r²SCAN predicts that silicon on the carbon sublattice at the C core of a basal 30° Shockley partial in silicon carbide (P6₃mc, no. 186) (4H polytype, Burgers vector 1/3⟨1-100⟩, line along ⟨11-20⟩, glide plane (0001), core structure: glide set, with its core atoms paired along the line, one defect per 12.3 Å of line) has a nearest-neighbor distance of Si at the dislocation core, charge state 0 of 1.93 Å, a Löwdin charge on Si at the dislocation core in charge state 0 of 0.20 e, a core-centre distance of the minimum-energy site, charge 0 of 0.5 Å and an excess Voronoi volume of its most stable site in the clean dislocation core, for charge state 0 of -4.3 %.